## film of Sc5Ge3(10-10) [P63/mcm] on indium(101) [I4/mmm]
r2SCAN+rVV10 results
interface separation energy: 2.11 J/m²
shortest distance across the interface: 2.72 angstrom
work function difference (Sc5Ge3 minus In): -0.752 eV

## film of ScAlN2(010) [Pmc21] [wurtzite (10-10)] on Ba2BiSbO6(11-20) [R-3]
r2SCAN+rVV10 results
interface separation energy: 1.98 J/m²
shortest distance across the interface: 2.03 angstrom
interface dipole: -0.938 eV